1. pristine TiN (100) facet, surface Ti atom (bonded to 5 N, and to O of the adsorbate; 0.2 Å above the adsorbate-free surface's top heavy atom) beside intact adsorbed OH, at a coverage of 0.86/nm²: RPBE ΔSCF on r²SCAN+rVV10 geometries (remark: its lab check passed, but had no case like this) E_B(Ti 2p3/2) − E_B(substrate Ti 2p3/2) 0.74 eV